Computed values

| Compound | Symmetry | System | Theory | Unpaired electrons (charge +1) | Unpaired electrons (charge 0) | Unpaired electrons (charge -1) |
|---|---|---|---|---|---|---|
| Be2Te7Cl6 | Pnnm | S on Cl's site, site 8h at 0.14 0.15 0.15 | r2SCAN+rVV10 with HSE06 band edges | 0.00 | 1 | 0.00 |